Simulation summary

When orthorhombic ordered Fe3Al0.5Ga0.5 (space group #47) (superlattice with 3/3 periodicity) is calculated with HSE06, the theoretical band gap is 0.00 eV.